PaO₂I in P3̄m1 was studied in r2SCAN+rVV10, where its calculated density equals 8.58 g/cm^3 and its cohesive energy of the solid equals 6.61 eV atom⁻¹.
IrSI in F-43m was studied in r2SCAN+D3, where its calculated density equals 7.67 g/cm^3.
Within r²SCAN, CaNiSi (calcium nickel silicide) in Pnma is found to have a calculated density of 4.15 g/cm^3.
In the lab, NiS2 (vaesite, pyrite type, Pa-3) shows a density of 4.45 g/cm³ (X-ray density from cell). NiS₂ (nickel sulfide) in C2/m was studied in GGA-PBE, where its calculated density equals 2.79 g/cm^3 and its cohesive energy of the solid equals 3.86 eV atom⁻¹.
RbZn₄InSb₄ (rubidium zinc indium antimonide) in I4 was studied in r²SCAN, where its calculated density equals 5.94 g/cm^3, its formation energy ΔEcp relative to the most competing phases equals 95 meV atom⁻¹, its cohesive energy of the solid equals 2.06 eV atom⁻¹ and its electronic DOS g(EF) equals 0.55 per eV per atom.
Within r2SCAN+rVV10, CsAgCl3 in I4/mmm is found to have a calculated density of 4.29 g/cm^3, a formation energy ΔEcp relative to the most competing phases of -41 meV atom⁻¹, a cohesive energy of the solid of 2.99 eV atom⁻¹ and an electronic DOS g(EF) of 0.18 per eV per atom.
Cs₂AgRuCl₆ (cesium silver ruthenium chloride) in Fm3̄m was studied in r2SCAN+rVV10, where its calculated density equals 4.37 g/cm^3, its formation energy ΔEcp relative to the most competing phases equals 2 meV atom⁻¹ and its cohesive energy of the solid equals 3.40 eV atom⁻¹.
Experiment gives SnF2 (C2/c) a cohesive energy of 3.81 eV per atom (heats of formation). Experiment gives SnF2 (monoclinic, C2/c) a density of 4.85 g/cm³. Within r2SCAN+rVV10, gamma-SnF₂ in P4₁2₁2 is found to have a calculated density of 5.00 g/cm^3, a formation energy ΔEcp relative to the most competing phases of 9 meV atom⁻¹ and a cohesive energy of the solid of 4.18 eV atom⁻¹.
MnBi₂ intermetallic in I4/mcm was studied in r2SCAN+rVV10, where its calculated density equals 10.59 g/cm^3, its formation energy ΔEcp relative to the most competing phases equals 99 meV atom⁻¹, its cohesive energy of the solid equals 2.79 eV atom⁻¹ and its electronic DOS g(EF) equals 0.48 per eV per atom.
Within r2SCAN+D4, SO₂Cl₂ in Fdd2 is found to have a calculated density of 2.10 g/cm^3 and a formation energy ΔEcp relative to the most competing phases of -83 meV atom⁻¹.
Within r2SCAN+rVV10, Ta₃MoCN₃ in Imm2 is found to have a calculated density of 13.54 g/cm^3, a formation energy ΔEcp relative to the most competing phases of 30 meV atom⁻¹, a cohesive energy of the solid of 7.73 eV atom⁻¹ and an electronic DOS g(EF) of 0.04 per eV per atom.
NaSr₂NI₂ in P3̄m1 was studied in r²SCAN, where its calculated density equals 4.52 g/cm^3, its formation energy ΔEcp relative to the most competing phases equals 34 meV atom⁻¹ and its cohesive energy of the solid equals 3.32 eV atom⁻¹.
Within r2SCAN+rVV10, K2Nb3Tc3Te6 in P-6 is found to have a calculated density of 6.31 g/cm^3, a formation energy ΔEcp relative to the most competing phases of -40 meV atom⁻¹ and a cohesive energy of the solid of 4.75 eV atom⁻¹.
K₂BaO₂ (potassium barium oxide) in I4̄2d was studied in r²SCAN, where its calculated density equals 3.37 g/cm^3, its formation energy ΔEcp relative to the most competing phases equals 71 meV atom⁻¹ and its cohesive energy of the solid equals 3.62 eV atom⁻¹.
As measured, SeO2 (selenolite, tetragonal, P42/mbc) has a density of 4.161 g/cm³ (299 K, X-ray diffraction). Within r2SCAN+rVV10, SeO2 in Pbcm is found to have a calculated density of 4.40 g/cm^3, a formation energy ΔEcp relative to the most competing phases of 32 meV atom⁻¹ and a cohesive energy of the solid of 3.52 eV atom⁻¹.
SrTl₂ intermetallic in P6₃/mmc was studied in GGA-PBE, where its calculated density equals 8.32 g/cm^3, its cohesive energy of the solid equals 2.22 eV atom⁻¹ and its electronic DOS g(EF) equals 0.30 per eV per atom.